optB88-vdW//rev-vdW-DF2 gives the elementary step SiCl2OCH(CH3)2* → SiClOCH(CH3)2* + Cl* over the silicon-terminated (021) facet of C49-phase TiSi2 (axis convention a < c < b) (remark: not checked against measurements) a Δ_rE for separately adsorbed species of -0.32 eV. r2SCAN ΔSCF on r2SCAN+rVV10 geometries predicts that a Ti atom (bonded to 4 Cl, and to O and Ru of the surface) of intact adsorbed TiCl4 on Ru(0001), with a quarter layer of O in hcp hollows (2×2) (coverage 0.99 per nm²) (remark: not checked against measurements; partly dissociated, with a bond stretched by over 18%; at best metastable, as a reacted form is lower; a bond of the surface opens; less sure for a transition metal in a compound) has a XPS chemical shift of Ti 2p3/2 vs. Ti bonded to 4 Cl in TiCl4(g) (adsorbate-free surface work function added) of -4.27 eV, an initial-state Ti 2p3/2 binding energy shift (vs. Ti bound to 4 Cl in gaseous TiCl4, work function of the adsorbate-free surface added) of -1.07 eV and a screening contribution to the Ti 2p3/2 binding energy shift with respect to Ti bound to 4 Cl in gaseous TiCl4, with the work function of the adsorbate-free surface added of -3.20 eV. PBEsol gives Al2O3 (R-3c) (corundum-type structure, in shear on (11-20) along [1-100], other stresses relaxed) (remark: not checked against measurements; in r2SCAN an instability sets in before the peak) an engineering shear strain γ_m corresponding to the stress maximum of 17.5 %. LAK + Boltzmann transport with a constant mean free path predicts that A15 V3As (r²SCAN geometry) (remark: the same calculation in r2SCAN missed its lab check) has a weak-field ordinary Hall coefficient at 295 K of 8.25 ×10⁻¹⁰ m³/C.